Computed values

Crystal; Space group; System; Theory; Remark; Result; expt.
ZrMn₂Zn₃; P4/mmm; under biaxial strain of -3% in the (001) plane; LDA; -; "density of states within about 0.4 eV of the Fermi level 0.731 states/eV per atom; largest spin moment on one atom 3.143 μB"; -
ScCoGa₅; P4/mmm; -; r²SCAN+rVV10; -; density of states within about 0.2 eV of the Fermi level 0.266 states/eV per atom; -
Fe₃Ir₂PdNi₆; Pmm2; -; MACE-MPA-0 (machine-learned potential); -; lowest optical phonon at the zone centre (negative if imaginary) 87.50 cm⁻¹; -
Zr₂W₂N₃; C2/m; -0.8% uniaxial strain parallel to [100]; PET-OMat-S (machine-learned potential); -; volume 12.5 Å³/atom; -
La2Se2HF; P-6m2; -; BLYP; -; formation energy -2.38 eV/atom; -
Ga4As3Bi; P-43m; -; PET-OMAD-S (machine-learned potential); -; volume 24.8 Å³/atom; -
Fe₁₄AlSn; Cmmm; under biaxial strain of +1% in the (010) plane; GGA-PBEsol; -; "longest distance from Al to its first shell of neighbours 2.937 Å; strain normal to the (010) plane -0.664 %"; -
CCl3F3Pb; C2/m; -; B3PW91; -; computed smallest direct gap 4.234 eV; -
Ta₃Pd; Pm-3n; -; PBEsol+DMFT; -; "largest lasting moment of a d shell in the paramagnet 0.024 μB; largest instantaneous moment of a d shell 0.894 μB; mass enhancement of the quasiparticles 1.007"; -
Ag2VPO6; C2/m; -; MS2; doubtful; electron effective mass 3.68 m_e; -
Eu₂STe; Pmc2₁; -; SevenNet-l3i5 (machine-learned potential); -; bulk modulus 31 GPa; -
HfZrMo4O16; C2; -0.5% biaxial strain in the (001) plane; r²SCAN; doubtful; hole mass (harmonic mean over directions) 2.049 m_e; -
GeSe2; P21/c; -; GW (G₀W₀@r²SCAN); -; computed band gap 2.99 eV; GeSe2 (amorphous, glass): optical gap 2.24 eV (approximate)
Zr₄Se₃S; C2; -; HSE; -; formation energy -1.62 eV/atom; -
Pb₂CdSnTe₄; Cccm; +1.6% uniaxial strain parallel to [100]; mBEEF; -; computed band gap 0.00 eV; -
InGa₆P₅As₂; R3m; -; GGA-PBEsol; -; formation energy -0.32 eV/atom; -